First-principles data

Task: estimate the DD-PBE0 result for V_O in a-In-Ti-O (In:Ti = 5:1) (remark: a learned potential made the glass; not checked against measurements; only 9 of 24 sites gave a value; in r2SCAN it would probably ionise first at most sites; a larger cell would probably lower r2SCAN's barrier at most sites).
Answer: standard deviation over sites of the lowest single-hop barrier (charge 0, the vacancy moves) 0.53 eV

Task: estimate the r²SCAN ΔSCF result for a Ti atom (bonded to 6 N at 2.05 to 2.13 Å; 3.1 Å from the defect's centre; 2.1 Å into the electrode from the electrode's outer plane against the amorphous HfO2) at interstitial H (1.0 Å outside the electrode's outer plane against the amorphous HfO2) in a stack of MIM capacitor with TiN(001) electrodes, amorphous HfO2 and amorphous SiO2 dielectrics and 1.7 added O per nm² (remark: atoms' shifts narrowly missed their lab check; one small model of the interface; the stack has a lower, rebuilt form).
Answer: core-level Ti 2p3/2 binding energy (from the Fermi level, calibrated to one measured line) 455.22 eV and core-level Ti 2p binding-energy shift (relative to the mean line inside the electrode without the defect) 0.09 eV

Q: What does DFT (PBEsol) give for the band of the bend of OH bonded to two Hf (the 2nd highest in wavenumber of 3 such; one mode per cell) at the reacting site before the step O-H* + SiMe3(NMe2) → O-SiMe3* + HNMe2 on amorphous HfO2 with 6.7 OH/nm² (cell area 1.2 nm²) (remark: such values missed their lab check in r2SCAN+rVV10; one small patch, and a learned potential made the glass)?
A: The harmonic wavenumber is 747 cm-1.

Task: estimate the r²SCAN ΔSCF on r²SCAN+rVV10 geometries result for a surface N atom (bonded to 2 Si, and to Si of the adsorbate; 0.2 Å below the adsorbate-free surface's top heavy atom) beside intact adsorbed SiH2(NEt2)2 on pristine β-Si3N4(0001) (areal coverage of 0.67 per square nanometer) (remark: its lab check passed, but had no case like this; the surface is metastable, as it has a lower form; partly dissociated, with a bond stretched by over 18%; at best metastable, as a reacted form is lower).
Answer: core-level N 1s binding energy (from the vacuum level of the adsorbate-free surface, calibrated to one measured line) 403.12 eV, core-level N 1s binding-energy shift (relative to the substrate's own line) 0.49 eV, initial-state part of the N 1s shift (relative to the substrate's own line) 0.47 eV and final-state (screening) part of the N 1s shift (relative to the substrate's own line) 0.02 eV